Calculated properties

Li$_2$MnSiO$_4$ (Pmn2$_1$, orthorhombic) by HSE06 → calculated band gap 4.90 eV
LiBe2AlO4 (I-4) by HSE06 → calculated band gap 7.78 eV